Crystal	Symmetry	System	Method	Remark	Result
V(AsO4)F	P212121	-	r2SCAN+U+rVV10	-	energy of formation -2.0 eV/atom
orthorhombic AgCuO	Cmme, No. 67	-	r²SCAN	-	energy of formation -0.4 eV/atom
GaSbPo2	R-3m	-	r2SCAN+D4	-	volume 31 Å³/atom
rhombohedral Sr3YAs3	R3c, No. 161	NSP calculation	r²SCAN	-	energy of formation -1.5 eV/atom
triclinic Cu2SeO6	P-1, No. 2	-	r2SCAN+U	-	net moment 0.0 μB/atom
NiSi2Se5F	P-1	-	r2SCAN+rVV10	the magnetic order is undecided	net moment 0.0 μB/atom
orthorhombic YCuO3	Pnma, No. 62	-	SCAN	-	computed least direct gap 0.61 eV
trigonal CoCuGa3	P3m1, No. 156	-	r²SCAN	-	density 7.89 g/cm³; energy above competing phases -20 meV/atom; cohesive energy 3.61 eV/atom; states at Fermi level 0.25 per eV per atom
NaCl-type SnTe	-	(100)-oriented surface	r2SCAN+rVV10	-	ionization energy 4.2 eV
tetragonal BaMnNi3ZnGaGeAs	P4/nmm, No. 129	-	r²SCAN	-	density 6.96 g/cm³; energy above competing phases 46 meV/atom; cohesive energy 3.89 eV/atom; states at Fermi level 0.43 per eV per atom
orthorhombic BaZnTi2N4	Pmma, No. 51	-	r²SCAN	-	density 4.99 g/cm³; energy above competing phases 151 meV/atom; cohesive energy 5.15 eV/atom
tetragonal Be2IrO4	I-42d, No. 122	-	r²SCAN	-	energy of formation -1.8 eV/atom
monoclinic Cs2HgS2	C2/m, No. 12	-	HSE06	-	computed least direct gap 3.30 eV; computed band gap with spin-orbit coupling 3.12 eV
InSbO3	P21/c	-	r2SCAN+rVV10	-	volume 14 Å³/atom
rhombohedral Na3PbSe	R-3m, No. 166	-	r2SCANh	-	density 4.17 g/cm³; energy above competing phases 47 meV/atom
Ge2S4F	C2/c	-	r2SCAN+rVV10	-	net moment 0.0 μB/atom
monoclinic NiAlO2	C2/m, No. 12	-	r²SCAN	-	shear modulus 98 GPa; Young's modulus 250 GPa
orthorhombic TbTiVN4	Pnma, No. 62	-	r²SCAN	-	density 6.16 g/cm³
DyCuGe3	Cmmm	-	r²SCAN	-	volume 19 Å³/atom
YFeInO4	Cm	-	r2SCAN+U	-	energy of formation -2.5 eV/atom
trigonal LiAlW2N4	P-3m1, No. 164	(0001)-oriented surface	r²SCAN	-	ionization energy 1.8 eV
triclinic Cu2VO3	P-1, No. 2	-	r2SCAN+U	-	energy of formation -1.5 eV/atom
rhombohedral Be3B14	R3m, No. 160	(0001)-oriented surface	r²SCAN	-	surface energy 1.6 J/m2
Sc2TiPt3	Immm	-	r²SCAN	-	density 11.40 g/cm³; cohesive energy 6.19 eV/atom; states at Fermi level 0.46 per eV per atom